r2SCAN+rVV10 gives Cs$_{2}$U$_{2}$ZrSe$_{6}$ [C2/m, no. 12] a n(Se 4p) per atom summed over filled states of 4.7 and a centroid of the occupied Se 4p PDOS (E$_{F}$ = 0) of -3.44 eV.